crystal	system	method	remark	isotropic ¹³C hyperfine coupling constant [MHz]	anisotropic ¹³C HFC A_aniso (A∥ = A_iso + 2A_aniso) [MHz]	Voronoi atomic spin population ρ [electrons]	net p-electron spin within the atom's projector augmented-wave sphere [electrons]
4H-silicon carbide	Si self-interstitial, 4H polytype, charge +3, spin 1/2, about C3v symmetry, nucleus: C with 4 Si at 1.81 to 1.90 Å, 3.64 Å from the atom with the most spin, mean of 3 alike	HSE06	this charge is never the stable one	4.02	0.44	0.003	0.002